Calculated properties

the gas-phase reaction HfCp2Cl2 + HF → HfCp2FCl + HCl was studied in PBE0-D3(BJ), where its magnitude of the imaginary frequency at the transition state equals 136 1/cm, its F-H distance of the breaking bond at the TS equals 1.086 angstrom, its Hf-Cl distance of the breaking bond at the TS equals 3.011 angstrom, its Cl-H distance of the forming bond at the TS equals 1.596 angstrom and its Hf-F distance of the forming bond at the TS equals 2.174 angstrom.